Calculated properties

Q: What does hybrid DFT (HSE06) give for As substituting for Te in Bi2O2Te [I4/mmm] (1 in 5)?
A: The computed gap between filled and empty levels is 0.000 eV.